## TlGeVI$_6$ (P312)
r2SCAN+U+rVV10 results
hole eff. mass (ab plane): 3.5 m0
hole eff. mass (c direction): 4.0 m0

## K$_2$Sc$_2$Sb$_2$O (I4/mmm)
r2SCAN+rVV10 results
cell volume per atom: 25.7 Å3/atom

## Ba$_{12}$Cu$_5$In (Immm)
r2SCAN results
magnetization M: 0.03 Bohr magnetons per atom

## YRhSn (P$\bar{6}$2m)
r2SCAN results
optical reflectivity R at 450 nm: 48 %
optical reflectivity R at 550 nm: 48 %
optical reflectivity R at 633 nm: 46 %
optical reflectivity R at 650 nm: 45 %

## Li$_2$PbThTe$_4$ (P2/m)
r2SCAN+rVV10 results
CBM effective mass: 0.70 m0

## BaPt$_2$In$_9$ (P6/mmm)
r2SCAN results
optical dielectric constant (real part, 633 nm): -18
imaginary dielectric function ε$_2$(633 nm): 26

## Ba$_3$Si$_2$B$_6$O$_{16}$ (P$\bar{1}$)
r2SCAN results
E$_{form}$: -2.97 eV/atom

## K$_5$TaO$_5$ (C2/c)
r2SCAN results
3p orbital population per K atom (occupied states): 6.0
occupied K 3p band center relative to the valence band maximum: -12.72 eV
5d orbital population per Ta atom (occupied states): 2.5
occupied Ta 5d band center relative to the valence band maximum: -2.67 eV
2p orbital population per O atom (occupied states): 5.1
occupied O 2p band center relative to the valence band maximum: -1.38 eV

## RbNa2Au3As2 (R-3m)
r2SCAN+rVV10 results
electron DOS effective mass: 0.87 m0
effective density of states in the conduction band at 300 K: 2.1e+19 cm^-3
energy separation between the two lowest conduction bands: 0.90 eV
effective mass (holes): 0.28 m0
hole density-of-states effective mass: 0.54 m0
valence-band effective DOS at 300 K: 1e+19 cm^-3

## Pb2OClF (Cmme)
r2SCAN shifted to the HSE06 gap results
n$_a$(589 nm): 2.19
refractive index along the b axis at 589 nm: 2.19
refractive index along the c axis at 589 nm: 2.16

## KAgHoCl$_5$ (C2/c)
r2SCAN+rVV10 shifted to the HSE06 gap results
index of refraction at 589 nm along a principal axis tilted 37° from a: 1.73
refractive index n for 589 nm light polarised at 53° to the c axis: 1.76
refractive index along the b axis at 589 nm: 1.77

## Y2Sc2BCl5 (C2/m)
r2SCAN results
3p orbital population per Cl atom (occupied states): 5.4
normalized first moment of the occupied Cl 3p projected density of states about E$_F$: -6.26 eV

## MgPt$_7$Sb$_2$P$_2$ (I4/mmm)
r2SCAN results
mean atoms-in-molecules (AIM) basin volume for Mg: 5.0 Å³
mean atoms-in-molecules (AIM) basin volume for Pt: 20.1 Å³
mean atoms-in-molecules (AIM) basin volume for Sb: 21.9 Å³
mean atoms-in-molecules (AIM) basin volume for P: 14.8 Å³

## SmPdSb (P6$_3$/mmc)
r2SCAN results
optical reflectivity R at 450 nm: 38 %
optical reflectivity R at 550 nm: 48 %
optical reflectivity R at 633 nm: 50 %
optical reflectivity R at 650 nm: 50 %

## PrBi$_2$O$_4$Br (P4/mmm)
r2SCAN results
electron DOS effective mass: 0.30 m0
effective density of states in the conduction band at 300 K: 4.2e+18 cm^-3
energy separation between the two lowest conduction bands: 1.98 eV
effective mass (holes): 1.1 m0
hole density-of-states effective mass: 2.1 m0
valence-band effective DOS at 300 K: 7.6e+19 cm^-3

## Ti$_2$GeO$_6$ (P4$_2$/mnm)
r2SCAN results
CBM effective mass: 1.30 m0

## Ba$_2$TbReO$_6$ (Fm$\bar{3}$m)
r2SCAN results
magnitude of the Re spin magnetic moment with spin-orbit coupling, excluding 4f moments: 0.85 μ_B

## Sc$_4$CoRu (I422)
r2SCAN results
Sc–Co nearest-neighbor distance: 2.73 Å
Sc–Ru nearest-neighbor distance: 2.73 Å

## La$_6$Pt$_2$AsSe$_3$ (C2/m)
r2SCAN+rVV10 results
mean imaginary part of the interband dielectric function from 800 to 2500 nm: 20

## Ca3LaTl4 (R-3m)
r2SCAN results
principal EFG component V$_{zz}$ at the La site: -2.05 ×10²¹ V/m²
η of the EFG at La: 0.00
absolute value of eQV_zz/h at the lanthanum nucleus: 10.2 MHz
highest ν$_{NQR}$(La): 2.19 MHz

## Y$_2$Cu$_{15}$Al$_2$ (R$\bar{3}$m)
r2SCAN results
product of resistivity and electron mean free path along the least favourable axis: 13.5 ×10⁻¹⁶ Ω m²

## HfNb2Co9 (R-3m)
r2SCAN results
average QTAIM charge of Hf: 1.68 e
average QTAIM charge of Nb: 0.96 e
average QTAIM charge of Co: -0.40 e

## MnGaSe$_3$ (Cmc2$_1$)
r2SCAN+rVV10 results
product of resistivity and electron mean free path along the least favourable axis: 98.8 ×10⁻¹⁶ Ω m²
transport spin polarisation: 100 %

## Y$_2$Rh$_3$GaSi$_4$ (P$\bar{4}$m2)
r2SCAN results
mean atoms-in-molecules (AIM) basin volume for Y: 14.8 Å³
mean atoms-in-molecules (AIM) basin volume for Rh: 21.2 Å³
mean atoms-in-molecules (AIM) basin volume for Ga: 15.2 Å³
mean atoms-in-molecules (AIM) basin volume for Si: 14.6 Å³

## La$_8$MgGa$_2$ (Immm)
r2SCAN results
5d orbital population per La atom (occupied states): 2.4
normalized first moment of the occupied La 5d projected density of states about E$_F$: -1.11 eV
4f orbital population per La atom (occupied states): 0.1
normalized first moment of the occupied La 4f projected density of states about E$_F$: -0.76 eV
4s orbital population per Ga atom (occupied states): 1.2
normalized first moment of the occupied Ga 4s projected density of states about E$_F$: -5.88 eV

## CmBr$_4$ (P$\bar{1}$)
r2SCAN+rVV10 results
CBM effective mass: 14.00 m0

## Bi$_2$MoSbO$_8$ (Cmmm)
r2SCAN+U results
avg. spin mag. moment per Mo (own + induced): 1 μ_B

## Fe3RhPd2 (Cmmm)
r2SCAN results
Fe 3d contribution to N(E$_F$) in states per eV per Fe atom: 1.05
Rh 4d contribution to N(E$_F$) in states per eV per Rh atom: 0.34
Pd 4d contribution to N(E$_F$) in states per eV per Pd atom: 0.21

## Ta3I7 (Cmce)
r2SCAN+rVV10 shifted to the HSE06 gap results
n$_a$(589 nm): 1.11
refractive index along the b axis at 589 nm: 3.08
refractive index along the c axis at 589 nm: 1.99

## CaPdPt$_2$B (P4/mmm)
r2SCAN results
E$_{form}$: -0.68 eV/atom

## TiTaCrCo (F-43m)
r2SCAN results
CIE L*: 81
CIELAB a*: -2
CIE b*: 0.00
CIE 1976 a,b chroma: 2

## SrS$_2$O$_6$ (R3)
r2SCAN+rVV10 results
principal EFG component V$_{zz}$ at the Sr site: -0.41 ×10²¹ V/m²
η of the EFG at Sr: 0.00
absolute value of eQV_zz/h at the strontium nucleus: 3.04 MHz
highest ν$_{NQR}$(Sr): 0.506 MHz